First-principles data

Calculations on ZnHgSnGeP4 (I-4) with GGA-PBEsol yield a B_0 of 74 GPa.